With DFT (r2SCAN), we obtain for Pd₂HfO₆ (space group P3̄1m) an enthalpy of formation of -1.51 eV per atom.
With DFT (r2SCAN), we obtain for Al₂NbO₅ (space group P2₁/c) an enthalpy of formation of -3.03 eV per atom.
Calculations on PtMoO₅ (space group P2₁/c) with r2SCAN+rVV10 yield an enthalpy of formation of -1.44 eV per atom.
Calculations on Nb₂MoO₇ (space group P2₁/c) with r2SCAN+rVV10 yield an enthalpy of formation of -2.69 eV per atom.
Calculations on AgMoPO₄F₂ (space group C2) with r2SCAN+U yield an enthalpy of formation of -2.12 eV per atom.
Calculations on MnCoAs (space group P4/nmm) with DFT (r2SCAN) yield an enthalpy of formation of -0.33 eV per atom.
Calculations on Ba₂ZrS₄ (space group I4/mmm) with HSEsol yield an enthalpy of formation of -2.16 eV per atom.
With DFT (r2SCAN), we obtain for MgFe₃Ni₄Sb₄ (space group P4̄3m) an enthalpy of formation of -0.17 eV per atom.
With DFT (r2SCAN), we obtain for ScNiP (space group P6̄m2) an enthalpy of formation of -1.25 eV per atom.
Calculations on SrScO₂ (space group P4/mmm) with DFT (r2SCAN) yield an enthalpy of formation of -3.05 eV per atom.
Calculations on Li₃AlS₂ (space group P3m1) with DFT (r2SCAN) yield an enthalpy of formation of -1.00 eV per atom.
With DFT (r2SCAN), we obtain for Ti9Sn2Si2C6 (space group P-3m1) an enthalpy of formation of -0.84 eV per atom.
Calculations on Mo₅P₃ (space group P6₃/m) with r2SCAN+rVV10 yield an enthalpy of formation of -0.44 eV per atom.
Calculations on ThFeC₂ (space group Cc) with DFT (r2SCAN) yield an enthalpy of formation of -0.25 eV per atom.
Calculations on Li₆AlCl₉ (space group P3̄1m) with r2SCAN+rVV10 yield an enthalpy of formation of -2.04 eV per atom.
With r2SCAN+rVV10, we obtain for In₄As₂Se₃ (space group Imm2) an enthalpy of formation of -0.52 eV per atom.
Calculations on Ag2HfSiO5 (space group P21/c) with DFT (r2SCAN) yield an enthalpy of formation of -2.27 eV per atom.
Calculations on Ca5MgMn2As2F10 (space group R-3m) with r2SCAN+U yield an enthalpy of formation of -3.24 eV per atom.
Calculations on MgTi₇O₁₂ (space group C2/c) with DFT (r2SCAN) yield an enthalpy of formation of -3.14 eV per atom.
Calculations on WGa₉ (space group Cmme) with DFT (r2SCAN) yield an enthalpy of formation of 0.01 eV per atom.
With DFT (r2SCAN), we obtain for Mn6RhSi (space group Fm-3m) an enthalpy of formation of -0.20 eV per atom.
Calculations on Mn₃CoP₃ (space group Cmc2₁) with r2SCAN+rVV10 yield an enthalpy of formation of -0.48 eV per atom.
With DFT (r2SCAN), we obtain for In2O (space group P-3m1) an enthalpy of formation of -0.97 eV per atom.
Calculations on hexagonal FeInO₃ with r2SCAN+U yield an enthalpy of formation of -1.81 eV per atom.
With DFT (r2SCAN), we obtain for Fr2HgO2 (space group I4/mmm) an enthalpy of formation of -1.08 eV per atom.
Calculations on AgBi₃ (space group Cmce) with r2SCAN+rVV10 yield an enthalpy of formation of 0.16 eV per atom.
With DFT (r2SCAN), we obtain for AlMo3N5 (space group Pmc21) an enthalpy of formation of -0.74 eV per atom.
With r2SCAN+rVV10, we obtain for CuTaO₃ (space group R3̄c) an enthalpy of formation of -2.28 eV per atom.
With DFT (r2SCAN), we obtain for TiGe₂N₄ (space group I4̄2d) an enthalpy of formation of -0.54 eV per atom.
With DFT (r2SCAN), we obtain for Re₃FeRu₂B₆ (space group P6̄m2) an enthalpy of formation of -0.29 eV per atom.
Calculations on Ni2Pd5Se4 (space group P21212) with DFT (r2SCAN) yield an enthalpy of formation of -0.22 eV per atom.
Calculations on AuSiNS (space group C2/c) with DFT (r2SCAN) yield an enthalpy of formation of -0.65 eV per atom.